Calculated properties

W (Im-3m), +0.75% biaxial strain in the (110) plane; PBE; DOS within ~0.2 eV of EF 0.455 states/eV per atom; Fermi velocity averaged over the Fermi surface 7.924 10⁵ m/s; total energy per atom referenced to zero strain 2.379 meV per atom; avg. in-plane stress (+ = tension) 3.762 GPa
Ag (I4/mmm); r2SCAN; DOS within ~0.2 eV of EF 0.263 states/eV per atom; Fermi velocity averaged over the Fermi surface 14.71 10⁵ m/s
hexagonal TiSe (P6_3/mmc); PBEsol; DOS within ~0.2 eV of EF 0.570 states/eV per atom
monoclinic PtTi3Si4 (Pm), uniaxially strained by +2% along [001], zero transverse strain; PBEsol; DOS within ~0.2 eV of EF 0.636 states/eV per atom
SnSeTe, two-dimensional crystal, at the lattice parameters of ZrSeTe; r2SCAN; DOS within ~0.2 eV of EF 0.255 states/eV per atom
monoclinic PtVTe4 (P2/m), P = 2 GPa; rev-vdW-DF2; DOS within ~0.2 eV of EF 0.574 states/eV per atom; spin polarisation near the Fermi level 43.94 %; maximum site-projected spin moment 1.519 μB
Ti2VMoN4 (Cm), +2.4% biaxial strain in the (010) plane; PBE; DOS within ~0.2 eV of EF 0.469 states/eV per atom; total energy per atom referenced to zero strain 15.93 meV per atom; avg. in-plane stress (+ = tension) 10.87 GPa
AlB2-type ZrB2; PBE; DOS within ~0.2 eV of EF 0.099 states/eV per atom; ħω_p (directional average) 4.381 eV; bare in-plane plasma frequency ωp,ab 4.451 eV; Drude plasma energy ħω_p along the c axis 4.237 eV; ρ × λ (directional average) 23.18 10⁻¹⁶ Ω m²; ρλ perpendicular to the c-axis 22.37 10⁻¹⁶ Ω m²